Calculated properties

With DFT-r2SCAN, we obtain for the (11-20) surface of hexagonal LaNbSi3 (#194) (6.2 Å thick layer) a surface energy σ of 1.6 J/m2. Calculations on the (110) surface of orthorhombic LaGa4Al (#63) (12.9 Å thick layer) with SG4 (remark: doubtful: it includes the strain energy of another functional's geometry) yield a surface energy σ of 0.9 J/m2. Calculations on the (001) surface of orthorhombic BaCdO2 (#62) (6.0 Å thick layer) with DFT-r2SCAN yield a surface energy σ of 0.9 J/m2. Calculations on the (001) surface of tetragonal Sc2Ge (#129) (22.3 Å thick layer) with DFT-HSE06 (remark: doubtful: it includes the strain energy of another functional's geometry) yield a surface energy σ of 1.0 J/m2. With MACE-MPA-0 (machine-learned potential), we obtain for the (111) surface of cubic Co3Pd (#221) (8.3 Å thick layer) a surface energy σ of 1.8 J/m2. Calculations on the (010) surface of orthorhombic Ca2CdSb2 (#62) (4.6 Å thick layer) with DFT-r2SCAN yield a surface energy σ of 0.7 J/m2. Calculations on the (110) surface of tetragonal Sc5Co4Cu (#123) (4.3 Å thick layer) with r²SCAN+rVV10 yield a surface energy σ of 1.8 J/m2. Calculations on the (101) surface of tetragonal Ti2TaMn3 (#123) (11.3 Å thick layer) with DFT-r2SCAN (remark: doubtful) yield a surface energy σ of 3.1 J/m2. Calculations on the (10-10) surface of trigonal MgAu2AgAl2 (#164) (11.6 Å thick layer) with BLYP (remark: doubtful: it includes the strain energy of another functional's geometry) yield a surface energy σ of 0.6 J/m2. With BEEF-vdW, we obtain for the (001) surface of orthorhombic Hf5NbRu6 (#71) (13.6 Å thick layer) (remark: doubtful: it includes the strain energy of another functional's geometry) a surface energy σ of 2.2 J/m2. Calculations on the (100) surface of tetragonal La3Pd2Si2N3 (#139) (5.8 Å thick layer) with DFT-PBEsol yield a surface energy σ of 1.4 J/m2. With HSE12, we obtain for the (010) surface of monoclinic KCl2 (#12) (10.8 Å thick layer) (remark: doubtful: it includes the strain energy of another functional's geometry) a surface energy σ of 0.3 J/m2. With DFT-PBEsol, we obtain for the (110) surface of tetragonal Ca5Zn4Ga (#123) (10.2 Å thick layer) a surface energy σ of 0.7 J/m2. Calculations on the (10-10) surface of hexagonal VCo3Ni3 (#176) (11.4 Å thick layer) with DFT-r2SCAN (remark: doubtful) yield a surface energy σ of 2.9 J/m2. Calculations on the (10-10) surface of hexagonal CaCu2Al (#194) (7.3 Å thick layer) with DFT-PBEsol yield a surface energy σ of 1.4 J/m2. Calculations on the (100) surface of tetragonal W3Mo (#129) (4.7 Å thick layer) with SevenNet-l3i5 (machine-learned potential) yield a surface energy σ of 4.7 J/m2.